Calculated properties

the study of a defect (r2SCAN, against HSE06's band edges) predicts that a Cu_i center in gamma-tricalcium phosphate has an E_form (mid-gap Fermi level, growth conditions favoring the defect) of 4.07 eV and a formation energy of the interstitial with the Fermi level at midgap, referenced to the pure element of 4.07 eV.